TlIn2H3F6 (space group C2/m) by r²SCAN (remark: doubtful: the cell and its end members may not have kept one structure) -> mixing energy relative to TlHF2 and InHF2 in the R-3m structure -0.129 meV/atom
Tl2InH3F6 (space group C2/m) by GGA-PBEsol (remark: doubtful: the cell and its end members may not have kept one structure) -> mixing energy relative to TlHF2 and InHF2 in the R-3m structure -0.255 meV/atom